| crystal | space group | case | functional | remark | result | measured |
|---|---|---|---|---|---|---|
| NaNO2 (sodium nitrite) | Imm2 | - | HSE06@PBE | - | theoretical Eg (direct) 4.605 eV | optical gap = 3.14 eV (293 K) |
| W2Se3Te | P21/m | atomically thin sheet, 2-layer | DFT-LDA | - | theoretical Eg (direct) 1.302 eV | - |
| Sr2PdO3 (010) surface | Immm | thickness t = 6.0 Å | HSE | - | electron affinity χ 3.50 eV | - |
| HfZrS4 | P-3m1 | neutral V_{Hf}, (0001)-oriented, in-plane biaxial strain of +1.5%, supercell size 24 atoms | HSE03 | - | theoretical largest spacing between adjacent energy levels near the Fermi level 1.424 eV; theoretical energy gap between occupied and unoccupied states 1.424 eV | - |
| Ge7Si3 | Cm | neutral V_{Si} (site 3 of 3), Ge-rich case, periodic cell with 30 atoms | PET-OMat-S (machine-learned potential) | - | energy of formation 2.77 eV | - |
| BiSbTe3 | R3m | neutral V_{Bi}, 35-atom simulation cell | HSEsol | doubtful: the step to a band edge, which was taken from another method's bands, may not hold here | theoretical energy gap between occupied and unoccupied states 0.000 eV | - |
| BAs (boron arsenide) | - | slab model of the (110) surface, ≈14-Å-thick layer | GGA-PBE | - | electron affinity χ 4.76 eV | - |
| KLaZrTiO6 | I-4 | - | HSE | doubtful: it includes the strain energy of another functional's geometry | alloy formation enthalpy from the I-42m parent compounds KLaZr2O6 and KLaTi2O6 9.535 meV per atom | - |
| CSi2 | P3m1 | (11-20) surface, 8.0 Å film | GGA-PBEsol | - | mean distance to the closest neighbouring atom 1.944 Å; geometric slab thickness excluding atomic radii 7.827 Å; minimum atomic pair distance r_min 1.794 Å | - |
| GaFe3O6 | R3 | - | r2SCAN+rVV10 | - | magnetic moment per atom 1.22 μB per atom | - |
| Ag2Se | Cmcm | (100) surface, 9.0 Å film | LAK | - | electron affinity χ 4.49 eV | - |
| WTiIr2O8 (001) surface | Immm | thickness t = 9.8 Å | PBEsol+U | - | work function Φ 5.22 eV | - |
| Mo (molybdenum) | - | slab model of the (111) surface, thickness of about 10 Å, with substitution of the outermost Mo by W | r²SCAN | - | work function Φ 4.22 eV | - |
| CaMnCoP2 | I-4m2 | (100) surface, 5.7 Å film | GGA-PBEsol | doubtful | work function Φ 4.14 eV | - |
| Sr2HfTiO6 | I4/m | (100) surface, 11.2 Å film | GGA-PBEsol | - | ionization energy 6.24 eV | - |
| Sn2ZnO3 (100) surface | C2/m | thickness t = 8.9 Å | GGA-PBEsol | - | ionization energy 4.99 eV | - |
| Ga2AlAs2Sb (11-20) surface | P3m1 | thickness t = 10.4 Å | GGA-PBEsol | - | ionization energy 4.90 eV | - |
| Cd2Zn3S4Se | R3m | (11-20) surface, 5.9 Å film | r²SCAN | - | ionization energy 6.10 eV | - |
| Cu4InGa3O8 | P2/m | Si_{Ga} (site 1 of 3), 1 of 6 replaced | rev-vdW-DF2 | - | theoretical largest spacing between adjacent energy levels near the Fermi level 0.315 eV; theoretical energy gap between occupied and unoccupied states 0.000 eV | - |
| low cristobalite (silica) | - | neutral V_{Si}, 24-atom simulation cell | GGA-PBEsol | - | total magnetic moment per cell 4 Bohr magnetons | - |
| zinc-blende CdSe | F-43m | (110) surface, 4.3 Å film | PBE+D4 | - | ionization energy 5.80 eV | CdSe (wurtzite, P63mc): ionisation energy = 6.62 eV ((110) face, photothreshold) |
| Sn8SSe5Te2 | Pm | - | optB88-vdW | - | ΔHf -0.43 eV/atom | - |
| InGaSb2 | P3m1 | - | GGA-PBEsol | doubtful | shear modulus (VRH average) 23.98 GPa; Young's modulus E in the Hill approximation 61.27 GPa; single-crystal elastic constant C11 79.67 GPa; single-crystal elastic constant C12 31.05 GPa; single-crystal elastic constant C13 23.57 GPa; single-crystal elastic constant C33 98.23 GPa | - |
| Tl2ClBr (11-20) surface | R-3m | thickness t = 6.8 Å | HSE | - | electron affinity χ 3.12 eV | - |